According to r2SCAN+rVV10 + transition-state theory with a kT/h prefactor, a Si dangling bond (backed by one Ge, one O and one Si) near the interface of HfO2/SiO2 on Si0.75Ge0.25(001) strained to Si (0.6 Å into the Si0.75Ge0.25 from interface 1, the upper (001) face of Si0.75Ge0.25 against SiO2, total charge 0, reaction: Si-H + H2S → Si-SH + H2) (remark: one path at one site in one model; an end point may not be fully relaxed; the products have a lower arrangement; not checked against measurements) has a log10 k_r (s⁻¹, ZPE-corrected, T = 125 °C) of -15.5 and a log10 k_r (s⁻¹, ZPE-corrected, T = 400 °C) of -3.7.